Computed values

When Va_La (q = 0) (site 2 of 2) in LaSrO (P1̄) (vs. pure elements, 36 atoms/cell) is calculated with PET-OMAD-S (machine-learned potential) (remark: doubtful: it relaxed to a cell whose proportions differ from the given one's by over 8%), the formation enthalpy is 2.96 eV.

When Va_Hg (q = 0) in HgNaCsTe₂ (I4̄m2) (vs. pure elements, 45 atoms/cell) is calculated with PBEsol, the formation enthalpy is 1.76 eV.

We ran PET-OMat-S (machine-learned potential) on Va_N (q = 0) (5-fold site) in VBa₂N₃ (Cmcm) (vs. pure elements, 36 atoms/cell) and found that its formation enthalpy is 2.37 eV.

We ran PBEsol on Cᵢ (q = 0) in Cr₆ZrP₄ (P6̄m2) (vs. pure elements, 33 atoms/cell) (remark: doubtful: the cells may be in different spin or electronic states, so their differences needn't come from the stated change) and found that its formation enthalpy is 1.40 eV.

We ran HSE06 on a neutral Si-on-Sn antisite in SnGe2Si7 (Imm2) (50-atom cell, from the pure elements) (remark: doubtful: it includes the strain energy of another functional's geometry) and found that its formation enthalpy is -0.43 eV.

We ran r2SCAN on Va_F (q = 0) (site 2 of 2) in CuAgBa₂Te₂F₂ (P4̄m2) (vs. pure elements, 32 atoms/cell) and found that its formation enthalpy is 6.49 eV.

When a neutral Sb-on-Bi antisite in IrBiSb (P-1) (36-atom cell, from the pure elements) is calculated with r2SCAN, the formation enthalpy is -0.44 eV.

When Va_Ge (q = 0) (site 2 of 5) in Ge₅Si₂C (Cm) (vs. pure elements, 32 atoms/cell) is calculated with PBEsol, the formation enthalpy is 1.75 eV.

We ran PBEsol on Va_S (q = 0) (site 3 of 4) in SnCd₄S₄Se (Cm) (vs. pure elements, 30 atoms/cell) and found that its formation enthalpy is 2.72 eV.

When Al_Ga (q = 0) (next to 3 N and 1 P) in AlGa₃NP₃ (P3m1) (vs. pure elements, 32 atoms/cell) is calculated with r2SCAN, the formation enthalpy is -1.17 eV.

We ran LDA on Sc_Pt (q = 0) (next to 12 Pt) in Pt₇Sc (Fm3̄m) (32-atom cell, Sc-rich growth conditions) (remark: doubtful: it includes the strain energy of another functional's geometry) and found that its formation enthalpy is -4.75 eV.

We ran AM05 on Va_Se (q = 0) (next to 1 Cd and 3 Mg) in Cd₄Mg₂S₃Se₃ (P3m1) (vs. pure elements, 48 atoms/cell) (remark: doubtful: it includes the strain energy of another functional's geometry) and found that its formation enthalpy is 3.57 eV.

When Va_Cu (q = 0) in ZnCu₂Zr (Fm3̄m) (vs. pure elements, 32 atoms/cell) is calculated with HSE06 (remark: doubtful: it includes the strain energy of another functional's geometry), the formation enthalpy is 0.95 eV.

When Va_Pd (q = 0) (site 1 of 5) in AgPd₁₄Hf (P4/mmm) (vs. pure elements, 32 atoms/cell) is calculated with r²SCAN+SOC, the formation enthalpy is 1.58 eV.

When Va_Ti (q = 0) in PdPt₂Ti₂ (P4/mbm) (vs. pure elements, 30 atoms/cell) is calculated with PET-OMat-S (machine-learned potential), the formation enthalpy is 2.65 eV.

We ran PET-OMat-S (machine-learned potential) on Va_As (q = 0) (site 2 of 2) in Al₅In₂P₅As₂ (R3m) (vs. pure elements, 42 atoms/cell) and found that its formation enthalpy is 3.66 eV.

When Va_In (q = 0) (site 4 of 5) in GaIn₇Te₈ (C2) (vs. pure elements, 32 atoms/cell) is calculated with PBEsol (remark: doubtful), the formation enthalpy is 0.39 eV.

We ran r2SCAN on Va_Nb (q = 0) (site 2 of 3) in Cr₃WNb₄N₄ (Amm2) (vs. pure elements, 24 atoms/cell) and found that its formation enthalpy is 3.27 eV.

When a neutral Ca-on-Ba antisite in Ba4CaF10 (I4/m) (30-atom cell, from the pure elements) is calculated with PBEsol, the formation enthalpy is 0.28 eV.

We ran revTPSS on Seᵢ (q = 0) in SnGe₇Se₇Te (Pmm2) (vs. pure elements, 32 atoms/cell) (remark: doubtful: it includes the strain energy of another functional's geometry) and found that its formation enthalpy is 1.59 eV.

When a neutral Ar interstitial in MgH4O2Br2 (C2/m) (27-atom cell, from the pure elements) is calculated with N12, the formation enthalpy is 1.00 eV.

We ran MACE-MPA-0 (machine-learned potential) on Co_Ti (q = 0) in Co₅RhTi₂ (I4/mmm) (vs. pure elements, 32 atoms/cell) and found that its formation enthalpy is 1.65 eV.

When Ta_Nb (q = 0) in Co₈Nb₂TaTi (P4̄m2) (vs. pure elements, 24 atoms/cell) is calculated with BEEF-vdW (remark: doubtful: it includes the strain energy of another functional's geometry), the formation enthalpy is -0.18 eV.

When Va_H (q = 0) (site 2 of 2) in beta-RbSiH₃ (vs. pure elements, 30 atoms/cell) is calculated with LDA (remark: doubtful: it includes the strain energy of another functional's geometry), the formation enthalpy is 1.34 eV.